formula, symmetry, functional, remark, calculated bandgap [eV], experiment
Y2CoGa3, Cm, r2SCAN, -, 0.00, -
CaPt2Zn3, Cmcm, r2SCAN, -, 0.00, -
In5I5Cl, C2/m, r2SCAN+rVV10, -, 0.00, -
RbDy(SeO4)2, P-3, HSE06, 4f levels left out, 6.16, -
CsAg2F6, R-3, r2SCAN, -, 0.69, -
Cr2MoF8, C2/m, HSE06, -, 0.00, -
CsAl(SeO4)2, C2/m, HSE06, -, 5.62, -
RhS2, Pa-3, HSE06, -, 0.00, -
SrAgCrF6, P2_1/c, HSE06, -, 5.07, -
lanthanum oxyorthosilicate, C2/c, HSE06, -, 5.57, "La2SiO5 (P21/c): optical gap 4.94 eV (undoped, indirect Tauc plot, diffuse reflectance)"
AuScO3, Cmmm, HSE06, -, 2.20, -
AgNb4P2S20, C2/c, r2SCAN+rVV10, -, 0.00, -
Nb2Si2O8(SO4), Cc, HSE06, -, 4.84, -
NpRh2Si2, I4/mmm, r2SCAN, -, 0.00, -
BaZnOTe, P3m1, HSE06, -, 2.90, -
Y2MgGeO6, R-3, HSE06, -, 6.76, -
Mg2PSe, R3m, r2SCAN, -, 0.84, -
InGaO3, R-3, GW (G0W0@r2SCAN), -, 3.79, "InGaO3 (β-Ga2O3 type, C2/m): band gap 3.3 eV (approximate)"
C8H23Cl2N3V, Cc, HSE06, -, 4.25, -
CuGa2AsS2, I-4m2, HSE06, -, 1.17, -
BaFe3(CO3)4, R3, r2SCAN+U, -, 3.14, -
SiH2Br2, Fdd2, HSE06, -, 5.84, -
protactinium, I4/mmm, r2SCAN, -, 0.00, "band gap 0 eV (a metal, no gap)"
Cd(NO3)2·4H2O, Fdd2, r2SCAN+rVV10, -, 4.18, -
Na4HoSc3Se8, R-3m, HSE06, 4f levels left out, 2.29, -
Rb2ZnI4, P21/m, HSE06, -, 4.16, -
CoPtSbO6, P-31c, HSE06, -, 1.02, -
lead(II) oxide, Imm2, r2SCAN+rVV10, -, 1.42, "PbO (litharge (α, tetragonal), P4/nmm): band gap 1.9 eV"
C22H26CdCl2N6O12, P-1, HSE06, -, 3.37, -
Ba3AgAu2, Cmmm, r2SCAN, -, 0.00, -
K2DyTmSe4, P2/m, HSE06, 4f levels left out, 2.72, -
C14H13CuN5O2, P-1, HSE06, -, 2.76, -